Computed values

[LDA (CP2K, unrelaxed, minimal basis)] (10-11) grain boundary in Ru with interstitial S at site 1 and substitutional S at the tight site: RA product = 0.5923 fΩ m²
[LDA (CP2K, unrelaxed, minimal basis)] S-doped Cu Σ7(123) grain boundary (large-volume substitutional site): RA product = 0.6266 fΩ m²
[r2SCAN (CP2K, on a learned potential's structure)] a Σ5(210) grain boundary in Cu with O in hole 1 and O in hole 2: RA product = 8.099 fΩ m²
[r2SCAN (CP2K, on a learned potential's structure)] Mo Σ9(114) GB with interstitial S (site 1), interstitial C (site 3) and substitutional S (small-volume site): RA product = 1.648 fΩ m²
[LDA (SIESTA, unrelaxed, minimal basis)] Ru (10-11) GB decorated with Cl on the contracted substitutional site: RA product = 0.4385 fΩ m²
[LDA (SIESTA, on a learned potential's structure, single-ζ)] Σ17(410) grain boundary in Mo, second form, with S for its roomy atom and S for its tight atom: RA product = 0.9552 fΩ m²
[LDA (SIESTA, on a learned potential's structure, single-ζ)] Cu Σ9(221) grain boundary with a vacancy at the tight site: RA product = 0.2419 fΩ m²
[LDA (SIESTA, unrelaxed, basis: double-ζ polarised)] (10-12) GB in Ru modeled in a 3-fold cell with its tight site left vacant: RA product = 0.5828 fΩ m²
[LDA (SIESTA, on a learned potential's structure, single-ζ)] a Σ3(112) grain boundary in Ir with S for its roomy atom, in a 2-fold cell: RA product = 0.6801 fΩ m²
[r2SCAN (CP2K, on a learned potential's structure)] O–C co-doped Σ13(510) boundary of molybdenum (O in interstice 1, C in interstice 3): RA product = 1.123 fΩ m²
[LDA (SIESTA, on a learned potential's structure, single-ζ)] H-doped Rh Σ11(113) GB (interstitial site 1): RA product = 0.2387 fΩ m²
[r2SCAN (CP2K, on a learned potential's structure)] Σ3(112) Mo GB with O inserted in cavity 3: RA product = 1.312 fΩ m²
[LDA (SIESTA, unrelaxed, minimal basis)] Ru (10-12) GB with C_i (site 2) + S_Ru (tight site): RA product = 0.5966 fΩ m²
[LDA (CP2K, unrelaxed, basis: double-ζ polarised, mesh ang: 28, transmission mesh ang: 130)] a Σ9(221) grain boundary in Mo: RA product = 0.8859 fΩ m²
[r2SCAN (our DFT code, on a learned potential's structure)] a Σ3(111) grain boundary in Ir: RA product = 0.09279 fΩ m²
[r2SCAN (our DFT code, on a learned potential's structure)] (10-11) GB in Ru with C and O interstitials at sites 1 and 2 respectively: RA product = 0.9289 fΩ m²
[r2SCAN (CP2K, on a learned potential's structure)] Σ5(310) GB of Mo with S replacing Mo at the compressed site and O and C interstitials at sites 1 and 2 respectively: RA product = 1.703 fΩ m²
[LDA (SIESTA, unrelaxed, minimal basis)] a (10-11) grain boundary in Ru with O in hole 3: RA product = 0.5251 fΩ m²
[LDA (CP2K, unrelaxed, minimal basis)] a Σ3(111) grain boundary in W with O in hole 1: RA product = 0.588 fΩ m²
[r2SCAN (CP2K, on a learned potential's structure)] Si-segregated Σ5(210) boundary in Cu (interstitial position 1): RA product = 0.5766 fΩ m²
[LDA (SIESTA, on a learned potential's structure, single-ζ)] Σ7(123) Mo GB whose interstitial site 1 is occupied by C: RA product = 0.79 fΩ m²
[r2SCAN (our DFT code, on a learned potential's structure)] Σ13(320) grain boundary in Cu with S in hole 1 and O for its roomy atom, in a 2-fold cell: RA product = 0.682 fΩ m²
[LDA (CP2K, unrelaxed, minimal basis)] (11-21) grain boundary in ruthenium doped interstitially with carbon at position 1: RA product = 0.3858 fΩ m²
[r2SCAN (CP2K, on a learned potential's structure)] Σ3(111) Cu GB with H inserted in cavity 1: RA product = 0.1835 fΩ m²